Calculated properties

Crystal  Functional  Remark  Minimum energy thermochemically required for the reaction at 0 K [eV]
the gas-phase dissociative ionization e⁻ + Bi(SH)2 → Bi(SH)⁺ + SH + 2 e⁻  r2SCAN-D4//ωB97X-D3(BJ)  not checked against measurements  9.81